formula, space group, case, method, remark, result
Ta2AsP, #187, "(11-20)-oriented surface, film thickness 6.6 Å", AM05, doubtful, density of states within about 0.2 eV of the Fermi level 0.240 states/eV per atom
HfTiSi2, Pmn21, "(100) surface, 9.2 Å film", DFT (PBEsol), -, density of states within about 0.2 eV of the Fermi level 0.477 states/eV per atom
Ru2PtNi, #47, "(110)-oriented surface, film thickness 6.5 Å", optB86b-vdW, -, density of states within about 0.2 eV of the Fermi level 1.528 states/eV per atom
Au3Ag2, Immm, "(001) surface, 21.5 Å film", DFT (PBE), -, density of states within about 0.2 eV of the Fermi level 0.257 states/eV per atom
1T-TiSe2, -, "sheet, 2L", DFT (PBE), -, density of states within about 0.2 eV of the Fermi level 0.282 states/eV per atom
Fe4Co, -, "(100) film, thickness ≈ 11 Å, indexed as {211} in the underlying cubic cell, Ru substituted for the outermost Fe", DFT (PBEsol), doubtful, density of states within about 0.2 eV of the Fermi level 1.114 states/eV per atom; spin polarisation near the Fermi level 0.73 %
Si2CGe, P-4m2, "(100) surface, 12.2 Å film", PBE+D3(BJ), -, density of states within about 0.2 eV of the Fermi level 0.134 states/eV per atom
MnO, -, "(001) film, ~11 Å thick, outermost Mn replaced by Co", DFT (PBEsol), -, density of states within about 0.2 eV of the Fermi level 0.618 states/eV per atom; spin polarisation near the Fermi level -17.93 %; largest spin moment on one atom 3.957 μB
Ca2Au2Pb, #127, "(100)-oriented surface, film thickness 4.0 Å", DFT (PBEsol), doubtful, density of states within about 0.2 eV of the Fermi level 0.607 states/eV per atom
Ag3Ge, P-6m2, "(11-20) surface, 7.2 Å film", DFT-LDA, doubtful, density of states within about 0.2 eV of the Fermi level 0.348 states/eV per atom
monoclinic CoGe, -, "(100)-oriented surface, film thickness 11.6 Å", DFT (PBE), "doubtful: the average over energy may be far from the value at the Fermi level itself, and can even change the other way", density of states within about 0.2 eV of the Fermi level 0.743 states/eV per atom
NiAs2, -, "(111) film, ~10 Å thick, outermost As replaced by Bi", DFT (PBEsol), -, density of states within about 0.2 eV of the Fermi level 0.639 states/eV per atom